First-principles data

## monoclinic ZrO₂, F_O-Y_Zr associate, charge -1, spin 1/2, on the O site with 3 Zr at a mean 2.09 Å, about C1 symmetry, nucleus: Zr with 6 O at 2.09 to 2.30 Å and 1 F at 2.18 Å, with the most spin
HSE06 hybrid DFT results
remark: not checked against measurements
e²qQ/h (⁹¹Zr): -17.3 MHz
asymmetry parameter η: 0.48

## ordered Hf₀.₅Zr₀.₅O₂ in Pc, Sc_Hf-Si_Hf associate, polar orthorhombic phase, Hf and Zr in alternate (001) planes, charge 0, spin 1/2, about C1 symmetry, nucleus: Zr with 7 O at 2.04 to 2.34 Å, 3.53 Å from the atom with the most spin
r2SCAN on HSE06 geometries results
remark: a lower, rearranged state exists
e²qQ/h (⁹¹Zr): -32.8 MHz
site spin magnetisation (Voronoi-cell integration): -0.002 electrons